Calculated properties

Formula & Case & Method & Remark & Most-stable-site segregation energy, bulk NiSi same-site reference, negative when bound [eV] \\
\hline
Al-for-Si substitution at the (111) twin boundary of MnP-structure NiSi & solute coverage 0.88 atoms/nm² & RPBE & not checked against measurements; the solute's site lies off the boundary plane & 0.07 \\